Computed values

optPBE-vdW predicts that Hf2CoNiSi2Ge2 (No. 1) (ordered P1 structure with 50% unlike-atom pairs) (remark: doubtful: it includes the strain energy of another functional's geometry) has an energy relative to the Pm order with 75% unlike pairs of 2.119 meV/atom.